Crystal & Symmetry & System & Functional & Remark & Result \\
\hline
WMoSeS3 & P3m1 & S vacancy, site 1b at 1/3 2/3 0.43 & r2SCAN+rVV10 with HSE06 band edges & - & zero-phonon line (ZPL) for hole capture at q = -1 0.79 eV; Franck–Condon relaxation energy on hole trapping by the -1 charge state 0.08 eV; PL peak position for radiative hole capture by the -1 charge state 0.71 eV; spectral width of the emission at room temperature (h⁺ capture, initial q = -1) 0.15 eV \\
rhombohedral BaBiO3 & - & O-site vacancy, under the most favorable growth conditions for the defect & r2SCAN with HSE06 band edges & further charges may be stable & defect formation energy at the valence band maximum (q = +2) -0.62 eV; defect formation energy at the valence band maximum (q = 0) 0.84 eV; defect formation energy at the valence band maximum (q = -2) 2.63 eV \\
SrLaGaO4 & I4mm, tetragonal & Y incorporated on the Sr sublattice & r2SCAN with HSE06 band edges & further charges may be stable & transition level ε(0/+) measured from the VBM 4.77 eV; transition level ε(0/+) measured down from the CBM 0.01 eV \\
LaSbS(001) slab & P4/nmm, tetragonal & top layer S, then La & r2SCAN+rVV10 & - & shift of the outer S atoms toward the vacuum, relative to the slab midplane 0.04 angstrom \\